| Compound | System | Method | Remark | Log10 of the rate constant of the reaction from the adsorbed state in s⁻¹ (400 °C) |
|---|---|---|---|---|
| clean (110) surface of molybdenum | reaction MoO2Cl2 → MoOCl2* + O* at a full inhibitor layer of CF3C2H4SH (bound by CF3C2H4SH → C3H4SF3* + ½ H2; 5.9 per nm²), 1.54 nm² supercell, gas pressure 10 Pa | transition-state theory on rev-vdW-DF2//r2SCAN+rVV10 | not checked against measurements; from a constrained structure, not a true saddle; its electronic state is in doubt; the top may be a constrained point on the way into the layer; with estimated vibrations | -19.6 |